Simulation summary

DFT (r2SCAN) predicts that NiCu [Pm-3m, cubic] has an electronic density of states near the Fermi level (within about 0.4 eV) of 0.941 states/eV per atom, a degree of spin polarisation around E_F of -48.68 % and a largest single-site spin moment (m_max) of 0.266 Bohr magnetons.

DFT (r2SCAN) predicts that an iron substitutional on cobalt (site 1 of 4) in Ba3SrCo4O12 [Pm, monoclinic] (12.5% Fe) has an electronic density of states near the Fermi level (within about 0.4 eV) of 0.320 states/eV per atom, a degree of spin polarisation around E_F of -92.23 %, a total spin moment m_s of the cell of 9 Bohr magnetons and a largest single-site spin moment (m_max) of 2.099 Bohr magnetons.